Compound	Symmetry	Functional	Result
hexagonal ZrTaAlC	P6<sub>3</sub>mc, no. 186	SevenNet-l3i5 (machine-learned potential)	G<sub>VRH</sub> 70.06 GPa; VRH Young's modulus 180.8 GPa; elastic constant C<sub>11</sub> 234.7 GPa; elastic constant C<sub>12</sub> 101.4 GPa; elastic constant C<sub>13</sub> 99.87 GPa; elastic constant C<sub>33</sub> 223.9 GPa
monoclinic CoRhAs<sub>2</sub>P<sub>2</sub>	Pc, no. 7	MACE-MPA-0 (machine-learned potential)	G<sub>VRH</sub> 84.79 GPa; VRH Young's modulus 216.5 GPa; Γ-point frequency of the computational cell's topmost phonon branch 402.8 cm-1; ΔE<sub>mix</sub> vs. P21/c RhAsP and P21/c CoAsP 19.45 meV/atom; ν<sub>VRH</sub> 0.277; polycrystalline P-wave velocity 6.408 km/s
Mn2VB4	P1	SevenNet-0 (machine-learned potential)	G<sub>VRH</sub> 92.98 GPa; VRH Young's modulus 243.2 GPa; Γ-point frequency of the computational cell's topmost phonon branch 765.7 cm-1; ΔE<sub>mix</sub> vs. Immm Mn<sub>3</sub>B<sub>4</sub> and Immm V<sub>3</sub>B<sub>4</sub> -15.56 meV/atom; ν<sub>VRH</sub> 0.308; polycrystalline P-wave velocity 7.486 km/s
orthorhombic Sr<sub>2</sub>TaNO<sub>3</sub>	Cmcm, no. 63	DFT (PBEsol)	G<sub>VRH</sub> 74.95 GPa; VRH Young's modulus 190.3 GPa; ν<sub>VRH</sub> 0.270